Calculated properties

According to r2SCAN meta-GGA, Ce2Co3Ge5 (Ibam) has a plasma frequency of 1.88 eV, a rms Fermi velocity of 1.89 ×10⁵ m/s, a resistivity times mean free path of 38.1 ×10⁻¹⁶ Ω m², a lowest plasma frequency of 1.57 eV, a highest plasma frequency of 2.05 eV and a resistivity times mean free path along best axis of 30.3 ×10⁻¹⁶ Ω m².
According to r²SCAN+rVV10, MgSn2Se4 (C2) has an elastic constant (C11) of 33.7 GPa, an elastic constant (C12) of 13.3 GPa, an elastic constant (C13) of 15.9 GPa, an elastic constant (C22) of 20.3 GPa, an elastic constant (C23) of 23.2 GPa and an elastic constant (C33) of 77.8 GPa.
According to r²SCAN+U, RbCeZn2Br8 (R-3) has a distance to the next valence band of its spin of 0.27 eV and a distance to the valence top of the other spin of 0.27 eV.
At the r2SCAN meta-GGA level, Y2Ni3 (Immm) shows a field gradient Vzz (Y) of -4.79 ×10²¹ V/m² and a field gradient's asymmetry (Y) of 0.95.
According to r²SCAN+rVV10, CaPtBi2 (P4/nmm) has an electrons per atom (filled shells, Pt 5d) of 9.2, a band centre from the Fermi level (filled shells, Pt 5d) of -3.28 eV, an electrons per atom (filled shells, Bi 6s) of 1.9, a band centre from the Fermi level (filled shells, Bi 6s) of -11.10 eV, an electrons per atom (filled shells, Bi 6p) of 3.6 and a band centre from the Fermi level (filled shells, Bi 6p) of -2.91 eV.
According to r2SCAN meta-GGA, Ca2CuGa3 (Cm) has a bulk modulus of 60 GPa.
At the r²SCAN+rVV10 level, Sn2As2Se5 (P-3m1) shows a mean electron effective mass of 0.27 m_e.
At the r2SCAN meta-GGA level, Li4CePu3S8 (R-3m) shows a mean Bader charge (Li) of 0.91 e, a mean Bader charge (Ce) of 1.85 e, a mean Bader charge (Pu) of 1.80 e and a mean Bader charge (S) of -1.36 e.